Simulation summary

Compound, Symmetry, System, Functional, ΔE relative to the Pm ordered structure (56% unlike pairs) [meV per atom]
Ga2PAs, "Pm, #6", "ordered, space group Pm, 44% unlike pairs", GFN1-xTB (tight binding), 2.865